Calculated properties

Crystal & System & Theory & Remark & Log10 of the equilibrium fractional coverage by the intact molecule, ignoring reactions (250 °C) \\
\hline
O-precovered Ru(0001) (θ = 0.25 ML, hcp hollows, 2×2 structure) & MoF6 adsorbed, in-plane cell area 1.01 nm², pressure of the gas 10 Pa & transition-state theory on optB88-vdW//r2SCAN+rVV10 & not checked against measurements & -5.7 \\
Cu(111) (clean surface) & RuO4 adsorbed on a full inhibitor layer of methanethiol (bound by MeSH → CH3S* + ½ H2; 6.1 per nm²), less one molecule per cell,, in-plane cell area 1.48 nm², pressure of the gas 10 Pa & transition-state theory on rev-vdW-DF2//r2SCAN+rVV10 & not checked against measurements; the inhibitors move aside, over an unknown barrier; with estimated vibrations & 0.0 \\
amorphous Al₂O₃ with 7.2 OH/nm² & H2 adsorbed on a full inhibitor layer of CF3COOH (bound by CF3COOH + OH* → C2O2F3* + H2O; 3.6 per nm²), in-plane cell area 1.11 nm², pressure of the gas 10 Pa & transition-state theory on ωB97M-V//r2SCAN+rVV10 & r2SCAN+rVV10 missed its lab check on layers' densities and losses; one patch of a glass that a learned potential made; the slab has a lower form & -7.8 \\
amorphous Si₃N₄ with 4.3 NH₂ and 4.3 NH per 100 Å² of surface & methoxo(methyl)bis(methylcyclopentadienyl)hafnium adsorbed on a full inhibitor layer of acetylacetone (enol) (bound by Hacac + NH2* → C5H7O2* + NH3; 3.4 per nm²), less one molecule per cell,, in-plane cell area 1.16 nm², pressure of the gas 10 Pa & transition-state theory on ωB97M-V//r2SCAN+rVV10 & not checked against measurements; one patch of a glass that a learned potential made; the slab has a lower form; with estimated vibrations & -5.3 \\
methylated amorphous SiO₂ with 2.8 × 10¹⁴ Si-CH₃/cm² and 1.4 × 10¹⁴ OH/cm² (SiOCH model) & RuO4 adsorbed on a full inhibitor layer of HCOOH (bound by HCOOH + OH* → CHO2* + H2O; 1.4 per nm²), in-plane cell area 1.45 nm², pressure of the gas 10 Pa & transition-state theory on optB88-vdW//r2SCAN+rVV10 & not checked against measurements; one patch of a glass that a learned potential made; the slab may have a lower form; with estimated vibrations & -6.2 \\
W(110) (clean surface) & pyridine adsorbed, in-plane cell area 1.13 nm², pressure of the gas 10 Pa & transition-state theory on rev-vdW-DF2//r2SCAN+rVV10 & this method missed its lab check on desorption & 0.0 \\
bare Mo(110) & Mo(CO)6 adsorbed on a full inhibitor layer of butanethiol (bound by BuSH → C4H9S* + ½ H2; 5.9 per nm²), 1.54 nm² cell, gas at 10 Pa & transition-state theory on rev-vdW-DF2//r2SCAN+rVV10 & not checked against measurements; with estimated vibrations & -10.4 \\
amorphous HfO₂ with 6.7 OH/nm² & diethyl sulfide adsorbed, in-plane cell area 1.19 nm², pressure of the gas 10 Pa & transition-state theory on HSE06-D3(BJ)//r2SCAN+rVV10 & not checked against measurements; one patch of a glass that a learned potential made & -0.6 \\
clean TiN(100) & RuO4 adsorbed on a full inhibitor layer of benzotriazole (bound by benzotriazole → C6H4N3* + ½ H2; 5.0 per nm²), in-plane cell area 1.78 nm², pressure of the gas 10 Pa & transition-state theory on rev-vdW-DF2//r2SCAN+rVV10 & not checked against measurements; it binds more strongly between the inhibitors; the adsorbed precursor is ionized, so this holds only at about one per cell; with estimated vibrations & -5.9 \\